DFT results

* amorphous SiO2 with 4.1×10¹⁴ OH/cm², reaction O-H* + MoCl5 → O-MoCl4* + HCl at a full inhibitor layer of 2,2,6,6-tetramethyl-3,5-heptanedione (enol) (bound by Hthd + OH* → C11H19O2* + H2O; 1.4 per nm²), 1.45 nm² of surface per supercell: r2SCAN+rVV10 (remark: one patch of a glass that a learned potential made; the reference layer relaxed to a lower form; the slab has a lower form) reacting H–Cl bond distance at the saddle point 1.54 Å, reacting Mo–O bond distance at the saddle point 1.86 Å, transition-state O···H separation, minimum of 3 reacting pairs 0.99 Å, reacting O-H distance at the transition state, longest of 3 2.73 Å, reacting Mo–Cl bond distance at the saddle point 2.68 Å
* amorphous Al2O3 with 7.2 OH per nm², reaction O-H* + WCl5 → O-WCl4* + HCl at a full inhibitor layer of aniline (bound by aniline + OH* → C6H6N* + H2O; 4.5 per nm²), less one molecule per cell,, 1.11 nm² cell: r2SCAN+rVV10 (remark: a surface atom is drawn up, over an unknown barrier; an unconfirmed saddle; one patch of a glass that a learned potential made; the slab has a lower form) reacting H–Cl bond distance at the saddle point 1.44 Å, reacting W–O bond distance at the saddle point 1.99 Å, reacting O–H bond distance at the saddle point 1.38 Å, reacting W–Cl bond distance at the saddle point 3.78 Å